DFT results

COOH* on Rh(211) at an acac precoverage of 1.7 nm⁻², 1.78 nm² cell, acac: acetylacetonate | rev-vdW-DF2 (remark: this method missed its lab check on clean surfaces) | ΔE_f (vs. H₂O(g), CH₄(g), H₂(g)): 0.65 eV
Se-doped AlAs (F-43m, 6.25% of As sites substituted, 1.4×10²¹ cm⁻³), ordered neutral dopants, r2SCAN lattice parameters of the pristine host, site symmetry -43m | r2SCAN (remark: not checked against measurements) | avg. NN bond length at the Se atom: 2.555 Å | distance of Se from the ideal lattice position: 0.00 Å | mean nearest-neighbour distance at the substitution site in the pristine host: 2.459 Å
hydroxylated monoclinic ZrO₂(1̄11) surface (4.5 bridging OH/nm²), O atom (bonded to C) of intact adsorbed CO, at a coverage of 0.75/nm² | r²SCAN ΔSCF on r²SCAN+rVV10 geometries (remark: not checked against measurements) | O 1s BE shift, initial-state part (reference: O bonded to C in gas-phase CO): 0.45 eV
clean hexagonal 4H-SiC(112̄0), surface C atom (bonded to 3 Si, and to C of the adsorbate; level with the adsorbate-free surface's top heavy atom) beside intact adsorbed aniline, at a coverage of 0.93/nm² | r²SCAN+rVV10 | d_min(C–Si): 1.85 Å | longest C-Si bond distance: 1.92 Å | bond distance r(C–C) to the adsorbate: 1.58 Å
oxygen-assisted abstraction IrH(CO)₄* + O* → IrH(CO)₃* + CO₂* on Ir(111) precovered with 7.4 O per nm², A = 1.61 nm² | harmonic transition-state theory on optB88-vdW//rev-vdW-DF2 (remark: the same calculation in rev-vdW-DF2 missed its lab check on clean surfaces' barriers; an adsorbed state may be short-lived; the barrier may be too low, as DFT didn't follow the whole path; DFT didn't follow the whole path; an earlier saddle may be higher; may be too fast, as any rise to the separated fragments isn't counted) | log10 of the forward rate constant in site⁻¹ s⁻¹ at 200 °C and unit coverages: 5.6 | log10 of the forward rate constant in site⁻¹ s⁻¹ at 300 °C and unit coverages: 6.8 | log10 of the forward rate constant in site⁻¹ s⁻¹ at 400 °C and unit coverages: 7.6
reaction Al(EtCp)I2* → Al(EtCp)I* + I* on Al/Ir-terminated IrAl(110) | harmonic transition-state theory on optB88-vdW//rev-vdW-DF2 (remark: the same calculation in rev-vdW-DF2 missed its lab check on barriers; an adsorbate's ring lies on the surface, and has nearly left its metal; DFT didn't follow the whole path) | lg(k_fwd/s⁻¹) at 200 °C: 11.8 | lg(k_fwd/s⁻¹) at 300 °C: 11.9 | lg(k_fwd/s⁻¹) at 400 °C: 12.0 | log₁₀(k_−1/s⁻¹), reverse step, per site with θ = 1 for each reacting adsorbate, T = 300 °C: 8.7
Mg at the Ir/β-Si₃N₄ coincidence phase boundary, (111) plane of Ir against (0001) plane of β-Si₃N₄, solute coverage 1 atom per 1.60 nm², 25:3 coincidence cell, 30° rotation, Si₃N₄ strained 3.2% and 3.2% | r2SCAN (remark: not checked against measurements; an idealized interface, with no sites tried inside the Si3N4; the fracture surfaces are metastable) | surface segregation energy, substitutional solute in bulk Ir to the Ir fracture surface, negative if bound: -0.81 eV
non-crystalline Ga-Zn oxide of metal composition Ga:Zn = 2:1, O atom (of a hydroxyl; neighbours Ga at 2.00 Å (which has 4 O), Zn at 2.01 Å (4 O), Ga at 2.19 Å (3 O); H at 1.008 Å; 1.01 Å from the defect) at interstitial H (charge -1; as a hydroxyl; nearest metals Ga at 2.5 Å, Zn at 2.5 Å, Ga at 2.5 Å, Ga at 2.7 Å and Ga at 2.8 Å) | LAK on r²SCAN geometries (remark: such values missed their lab check; a learned potential made the glass; metals trap two of the electrons; the sign means little, as η is near 1) | ¹⁷O NMR quadrupolar coupling parameter C_Q: 4.05 MHz | asymmetry parameter η of the electric field gradient tensor: 0.99
2H-WSe₂ (P63/mmc) with 6.25% of the Se atoms replaced by Cl (2.0×10²¹ cm⁻³), non-SOC calculation, bulk layered phase, ordered array of charge-neutral dopants, undoped lattice constants from r2SCAN+rVV10 | HSE06 on r²SCAN+rVV10 geometries (remark: this method missed its lab check; the mass is rough, as the band is strongly mixed; the sampled k-points may miss some valleys) | optical m* for n-type carriers: 0.650 mₑ | unscreened plasma energy ħω_p: 2.07 eV
clean Si(111)-2×2 adatom model, reaction SiCl4(g) → SiCl3* + Cl* (dissociative adsorption; SiCl3 goes to the Si rest atom and Cl to the Si adatom) at an adatom and the nearest rest atom (bare Si and bare Si), simulation cell of area 1.54 nm² | HSE06-D3(BJ)//r²SCAN+rVV10 (remark: r2SCAN+rVV10 missed its lab check on barriers; the saddle may be that of another motion) | activation barrier, largest rise from a minimum to a saddle: 0.30 eV | transition-state energy relative to the separated reactants: -0.38 eV | reverse activation energy (largest rise from a minimum to a saddle point): 2.35 eV | overall kinetic barrier (largest E_later − E_earlier over all pairs of states): 0.30 eV
near-interface Ge dangling bond (back bonds: 2 Ge, 1 O) in GeO₂ on Ge(001), 0.9 Å into the Ge from interface 1, total charge 0, reaction: among the atoms of Ge-H + HCl, a step that breaks Ge-H and O-H and forms Ge-Cl and H-H | HISS + transition-state theory with a kT/h prefactor (remark: one path at one site in one model; a more direct path may be much lower; the products have a lower arrangement; not checked against measurements) | log10 of the backward rate constant in s⁻¹, including ZPE correction, at 125 °C: 10.9 | log10 of the backward rate constant in s⁻¹, including ZPE correction, at 400 °C: 11.9
freestanding ZrO₂ membrane with (101) faces and 6 cation layers, derived from the tetragonal P42/nmc polymorph, hkl with respect to a = 3.6 Å, b = 3.6 Å, c = 5.2 Å, bare surfaces, 1 Hf on Zr sites per 45 Å² supercell, dopants in the first cation layer | r²SCAN on r²SCAN+rVV10 geometries (remark: not checked against measurements) | solution energy (taking up monoclinic HfO2 and giving off monoclinic ZrO2): 0.173 eV per Hf | dopant-induced shift in the vacuum-level step ΔE_vac (dopant side minus far side): 0.04 eV
w-AlN, V_N-Mg_Al, charge +1, spin 1/2, about Cs symmetry, nucleus: Mg with 3 N at 1.99 to 2.01 Å, part of the defect, 3.33 Å from the atom with the most spin | PBEsol on HSE06 geometries (remark: the isotropic part lacks core polarization) | isotropic part of the ²⁵Mg hyperfine tensor: -8.35 MHz | b(²⁵Mg) = (A∥ − a)/2: -1.78 MHz
Ge(111), with one H on each top Ge atom, etch step (*Ge)GeH2(OH) + HF(g) → *GeH + GeH2F(OH)(g) (HF breaking the last Ge-Ge back bond), 1.25 nm² cell | r²SCAN+rVV10 | dipole change Δμ per cell along the outward surface normal (TS minus starting surface): 0.11 e Å | Hirshfeld partial charge on the reacting fluorine in the transition state: -0.24 e | Hirshfeld partial charge on the reacting hydrogen in the transition state: 0.00 e | change in outward dipole moment per cell after the reaction step and removal of any gaseous product, relative to the surface before the step: 0.14 e Å
tetragonal (P42/nmc) Hf0.75Zr0.25O2 with Ga on 12.5% of the cation sites and compensating vacancies on 3.12% of the O sites, stress-free, one quasi-random Hf21Zr7Ga4O62 cell | r²SCAN+rVV10 (remark: the tetragonal cell is distorted, and is tetragonal only on average) | mean Born effective charge on Ga atoms: 3.31 e | mean Born effective charge on Hf atoms: 5.18 e | mean Born effective charge on Zr atoms: 5.30 e | mean Born effective charge on O atoms: -2.57 e
a single Bi adatom on Ru(0001), with a full layer of H in fcc hollows | rev-vdW-DF2 (remark: the same calculation in r2SCAN+rVV10 missed its lab check on barriers) | E_d (hopping, easiest direction): 0.928 eV
CaF2 (Fm-3m), Sn migration by the interstitial mechanism, path: the lowest for long-range travel, charge 0 | PBEsol (remark: depends on the cell's size; a rival form or path lies close; not checked against measurements) | ΔP_min, lowest principal value of the transition-state elastic dipole tensor less the orientational average of the ground-state one (P > 0 for expansion): -6.0 eV | middle eigenvalue of ΔP = P_saddle − ⟨P_ground state⟩, with ⟨ ⟩ the average over orientations (positive for lattice expansion): 0.2 eV | maximum eigenvalue of the elastic dipole difference P_saddle − ⟨P_gs⟩, with ⟨ ⟩ the average over orientations (positive = expansive): 14.5 eV
(101) surface of α-cristobalite SiO₂ with 4.9 Q³ silanols per nm², reaction Zn-O-H* + ZrCl4 → Zn-O-ZrCl3* + HCl (next cycle's ligand exchange; following O-H* + ZnMe2 → O-ZnMe* + CH4 and then O-ZnMe* + H2O → O-Zn(OH)* + CH4; the grafted Zn is bonded to one O and one OH of the surface), simulation cell of area 1.63 nm² | rev-vdW-DF2//r²SCAN+rVV10 (remark: r2SCAN+rVV10 missed its lab check on barriers) | E_a (from the adsorbed state): 1.05 eV | transition-state energy relative to the separated reactants: -0.48 eV | reverse barrier from the adsorbed products: 0.26 eV | overall barrier E_b (biggest climb from any state to a downstream state, up to and including desorption): 1.22 eV
rock salt MgO, Hᵢ-Ga_Mg, charge -1, spin 1/2, about C3v symmetry, nucleus: Ga with 1 H at 1.61 Å, part of the defect and with the most spin | HSE06 (remark: this charge is never the stable one) | ⁶⁹Ga quadrupolar coupling constant C_Q: -50.4 MHz | η_Q: 0.00 | site spin magnetisation (Voronoi-cell integration): 0.412 electrons | N_s↑ − N_s↓ in the atom's PAW sphere: 0.360 electrons | p-orbital spin population in the atom's PAW sphere: 0.040 electrons | d-orbital spin population in the atom's PAW sphere: 0.002 electrons
O vacancy with added F near the interface of SiO₂ on relaxed Si₀.₂₅Ge₀.₇₅(001), a-SiO₂ side of interface 1, d = 0.0 Å | HISS (remark: one site in one model; its depth differs with its charge; the same calculation in HSE06 missed its lab check) | defect transition level (+1/0) above E_V of Si₀.₂₅Ge₀.₇₅: 0.59 eV | defect transition level (0/-1) above E_V of Si₀.₂₅Ge₀.₇₅: 0.69 eV
Ni-doped Al Σ5 (310)[001] symmetric tilt grain boundary (fcc), 1 solute atom per 1.01 nm² | r2SCAN (remark: only its sign was checked against measurements; may depend on the cell's size) | change in ideal work of separation per segregant atom, Rice-Wang thermodynamic model, segregant remaining at its as-fractured site (negative if embrittling): 0.82 eV | solute-induced change in work of separation, without solute migration to a more stable surface site: 0.13 J m⁻²
TiSi₂ (Cmcm), N trapped at a vacancy of Si, lowest-energy Si site, N coordinated by 3 Si and 2 Ti, vacancy formation energy included, N referenced to N₂ gas and Si to the pure element | PBEsol on rescaled r²SCAN geometries (remark: not checked against measurements) | dissolution energy neglecting zero-point vibrations: 1.47 eV | solution energy including r2SCAN zero-point energy: 1.50 eV
ZnGaInO₄ (P2/m), V_In-Mg_Zn, cation-ordered model, 6-fold O-coordinated In site, mean neighbour distance 2.19 Å, spin moment 2 μB at charge -1 and 1 μB at charge -2 | r2SCAN (remark: the same atoms are lower as another defect; from an extrapolated curve; such barriers missed their lab check, and real ones can be far lower) | classical barrier for electron capture at charge state -1 (configuration-coordinate diagram): 0.37 eV | Marcus-theory energy barrier to electron capture, initial charge -1: 0.50 eV | height of the crossing point above the initial-state minimum in the configuration coordinate diagram, hole capture at q = -2: 0.01 eV | Marcus hole-capture barrier, q = -2: 0.00 eV
pristine In₀.₅Ga₀.₅As(110), recoil ejection of Ga from the surface, 1.46 nm² slab at 0 K, Ga launched at 6.373 eV along the outward normal from 0.84 Å below the top atom, 3 bonds to substrate As, single run | r²SCAN molecular dynamics | normal kinetic energy of the Ga atom at 13.94 fs: 5.64 eV | normal kinetic energy of the Ga atom at 25.76 fs: 4.60 eV | normal kinetic energy of the Ga atom at 41.8 fs: 3.49 eV | normal kinetic energy of the Ga atom at 59.58 fs: 3.11 eV | normal kinetic energy of the Ga atom at 75.15 fs: 2.80 eV | normal kinetic energy of the Ga atom at 95.26 fs: 2.30 eV